Computed values

Q: What does r²SCAN molecular dynamics give for one impact of a neutral 50 eV Ar atom on Si(111), with one H on each top Si atom, after 5.2 exchanges per nm² of H for F (incident along the normal, on a line that passes 1.28 Å from F 1.6 Å above the top and 1.25 Å from Si 0.1 Å below the top, slab at 0 K, depths below the host's highest atom, negative above it) (remark: one trajectory, not a mean)?
A: The E_k(slab) after 0.8 fs is 0.00 eV, the E_k(slab) after 5 fs is 0.00 eV, the E_k(slab) after 9.2 fs is 0.01 eV, the E_k(slab) after 13.4 fs is 0.53 eV, the E_k(slab) after 17.8 fs is 4.19 eV and the E_k(slab) after 22.5 fs is 8.45 eV.

Task: estimate the r²SCAN molecular dynamics result for one impact of a neutral 5 eV F atom on clean (100) surface of TiN (at normal incidence onto a 0 K slab, trajectory passing 1.08 Å from N at the top and 1.12 Å from Ti 0.2 Å lower, depths measured from the host's highest atom, positive downward, negative above) (remark: the total energy wasn't well conserved; one trajectory, not a mean).
Answer: E_k(slab) after 50.8 fs 2.61 eV, E_k(slab) after 62 fs 2.48 eV, E_k(slab) after 86.3 fs 3.84 eV, E_k(slab) after 122.5 fs 3.98 eV, E_k(slab) after 228.9 fs 3.99 eV and E_k(slab) after 304.7 fs 3.33 eV

Task: estimate the r²SCAN molecular dynamics result for one impact of a neutral 50 eV Ar atom on bare Cu(111) (incident along the normal, on a line that passes 1.39 Å from Cu at the top and 1.43 Å from Cu at the top, slab at 0 K, depths below the host's highest atom, negative above it) (remark: one trajectory, not a mean).
Answer: E_k(slab) after 29.2 fs 15.55 eV, E_k(slab) after 38.8 fs 26.44 eV, E_k(slab) after 70.4 fs 28.28 eV, E_k(slab) after 108.5 fs 15.67 eV, E_k(slab) after 126.2 fs 11.82 eV and E_k(slab) after 160.7 fs 11.77 eV

Q: What does r²SCAN molecular dynamics give for one impact of a neutral 25 eV Cl atom on amorphous SiO2 with 1.4 free OH per nm² (incident along the normal, on a line that passes 0.34 Å from O 0.6 Å below the top and 1.46 Å from Si 1.2 Å below the top, slab at 0 K, depths below the host's highest atom, negative above it) (remark: one trajectory, not a mean; a learned potential made the glass)?
A: The E_k(slab) after 0.8 fs is 0.00 eV, the E_k(slab) after 6.2 fs is 0.00 eV, the E_k(slab) after 11.5 fs is 0.02 eV, the E_k(slab) after 17.2 fs is 0.80 eV, the E_k(slab) after 22 fs is 5.77 eV and the E_k(slab) after 25 fs is 10.78 eV.

Q: What does r²SCAN molecular dynamics give for one impact of a neutral 25 eV Ar atom on reconstructed adsorbate-free β-Si3N4(0001) (incidence angle 0° from the normal, aiming point displaced 0.1 Å from the centre of the widest gap between the outermost atoms, closest approach of the incident line 0.24 Å to N 1.7 Å down and 1.54 Å to Si 1.9 Å down from the top, substrate temperature 0 K, depths taken below the uppermost host atom, with negative values above it) (remark: one trajectory, not a mean)?
A: The E_k(slab) after 243.5 fs is 3.80 eV.

Q: What does r²SCAN molecular dynamics give for one impact of a neutral 5 eV H atom on GaN(0001) surface with Cl at three-quarter coverage with respect to the top Ga layer (normally incident, aim offset 0.1 Å from the highest Ga atom, line passing Cl (1.8 Å above the top) at 1.78 Å and Cl (1.8 Å above the top) at 1.85 Å, slab 0 K, depth origin at the host's highest atom, increasing downward, negative above) (remark: one trajectory, not a mean)?
A: The E_k(slab) after 68.7 fs is 0.12 eV.